Si: the Si(001) surface with 1 N and 1 H added, and 3 Si removed, structure a7bda8 by PBEsol -> energy relative to the starting structure -1.63 eV